Formula, System, Method, Remark, Result
HCOO on C₂H₅-precovered Ru(101̄5) (5.9 C₂H₅/nm²), supercell area of 1.35 nm², r2SCAN+rVV10//rev-vdW-DF2, "the same calculation in rev-vdW-DF2 missed its lab check on clean surfaces; the layer rearranges into a higher form than its reference, and a lower one may exist; the layer has a lower arrangement that the search missed; the search may have missed a lower arrangement of the layer", E_f [H₂O(g)/CH₄(g)/H₂(g) reference] 0.90 eV; ΔE_ads relative to the clean surface (positive = weaker adsorption) 0.81 eV
"adsorbed NH on CoAl(110) (mixed Al/Co termination, Al(CH₃) precoverage 6.6 nm⁻²)", supercell area of 0.91 nm², rev-vdW-DF2, this method missed its lab check on clean surfaces; an adsorbed state may be short-lived, energy of formation from NH₃(g) and H₂(g) 0.09 eV; ΔE_ads relative to the clean surface (positive = weaker adsorption) 0.60 eV
HfBr adsorbed on Hf/N-terminated HfN(100), -, r2SCAN+rVV10//rev-vdW-DF2, the same calculation in rev-vdW-DF2 missed its lab check, "ΔE_f (vs. Hf(s), HBr(g), H₂(g)) -1.16 eV"
an O vacancy near the interface of GeO2 on Ge(111), "3.0 Å into the amorphous GeO2 from interface 1, at a site bonded to 2 Ge, Fermi level at the VBM of Ge, against O2 molecules", r2SCAN, one site in one model; not converged with the cell's size; not checked against measurements, formation energy (q = +2) 5.27 eV
atomic Si on Si-precovered Rh(211) (4.5 Si/nm²), supercell area of 1.78 nm², r2SCAN+rVV10//rev-vdW-DF2, the same calculation in rev-vdW-DF2 missed its lab check on clean surfaces; the slab's lower magnetic state isn't used, energy of formation from SiH₄(g) and H₂(g) -1.87 eV
oxygen interstitial (O_i) in a-In-Ga-Zn-O with In:Ga:Zn = 1:2:1, "site whose q = 0 optimized structure is a peroxide, cation distances 2.03 Å (Zn) and 2.17 Å (In) for one O, 2.18, 2.25 and 2.52 Å (all In) for the other, n-type limit with E_F at the CBM, ½O₂ reservoir", HSE06, "a learned potential made the glass; not checked against measurements, and a related check on crystals missed; one site in one model; a lower form exists", "defect formation energy, q = -2 -2.16 eV"
substitutional Zn on an Si site near the amorphous SiO₂/amorphous InGaZnO₄ interface, "2.3 Å into the amorphous SiO2 from interface 1, at a site bonded to 4 O, Fermi level at the VBM of amorphous InGaZnO4, against hcp Zn and Si", HISS, one site in one model; a hybrid's energy for a metal is a doubtful reference; not checked against measurements, formation energy (q = -1) 11.17 eV; formation energy (q = -2) 14.60 eV
O_i near the a-HfO₂/a-InGaZnO₄ interface, "5.5 Å deep in a-HfO₂ from interface 2, 2 Hf + 1 O bonded in charge state +2, 3 Hf bonded in charge state -2, E_F = VBM of amorphous InGaZnO₄, O₂-molecule chemical potential", HISS, one site in one model; not converged with the cell's size; not checked against measurements, formation energy (q = -2) 5.89 eV
N* on Si-terminated NbSi₂(101̄2) pre-covered with 3.9 Si nm⁻², supercell area of 1.53 nm², RPBE//rev-vdW-DF2, the same calculation in rev-vdW-DF2 missed its lab check on clean surfaces; the surface itself rearranges; the search may have missed a lower arrangement of the layer, energy of formation from NH₃(g) and H₂(g) 0.24 eV; ΔE_ads relative to the clean surface (positive = weaker adsorption) 0.18 eV
H interstitial near where HfO₂ meets the (0001) face of GaN, "3.9 Å from interface 1 into the amorphous HfO₂, Ga-polar (0001) GaN/HfO₂, 1 O neighbours in charge state +1, 3 Hf in charge state -1, Fermi level at the valence-band maximum of GaN, referenced to H₂ molecules", HSE06, one site in one model; its depth differs with its charge; not checked against measurements, formation energy (q = -1) 2.92 eV
substitutional In on an Hf site near the amorphous HfO₂/amorphous InGa₃Zn₂O₈ interface, "0.4 Å deep into the amorphous HfO₂ from interface 1, 6-fold coordinated by O, Fermi level at a-InGa₃Zn₂O₈ VBM, tetragonal In and hcp Hf as references", r2SCAN, one site in one model; not checked against measurements, formation energy (q = -1) 8.00 eV
interstitial H near the HfO₂/In-terminated InP(001) interface, "1.3 Å into the InP from interface 2, the lower cation-terminated (001) face of InP against HfO2, bonded to 1 O at charge +1, bonded to 1 Hf + 1 In at charge -1, Fermi level at the VBM of InP, against H2 molecules", HISS, one site in one model; its depth differs with its charge; not checked against measurements, formation energy (q = +1) -1.73 eV; formation energy (q = -1) 2.67 eV
interstitial O near the SiO₂/Si(111) interface, "9.0 Å into the Si from interface 2, bonded to 2 Si at charge 0, Fermi level at the VBM of Si, against O2 molecules", HISS, one site in one model; not checked against measurements, formation energy (q = 0) -2.83 eV
NH₂ on Mo(321) precovered with 1.2 ethylbenzene molecules per nm², "1.67 nm² cell, PhEt: ethylbenzene", RPBE//rev-vdW-DF2, the same calculation in rev-vdW-DF2 missed its lab check on clean surfaces, energy of formation from NH₃(g) and H₂(g) -1.28 eV
adsorbed SiHBr₂ on Si-terminated Mo₅Si₃(110), -, r2SCAN+rVV10//rev-vdW-DF2, the same calculation in rev-vdW-DF2 missed its lab check, E_f [HBr(g)/SiH₄(g)/H₂(g) reference] -3.38 eV
atomic Ir adsorbed on Al/Ir-terminated IrAl(110) precovered with 5.9 AlCl per nm², supercell area of 1.02 nm², optB88-vdW//rev-vdW-DF2, the same calculation in rev-vdW-DF2 missed its lab check on clean surfaces; an adsorbed state may be short-lived, formation energy referenced to solid Ir -0.63 eV; ΔE_ads relative to the clean surface (positive = weaker adsorption) -2.19 eV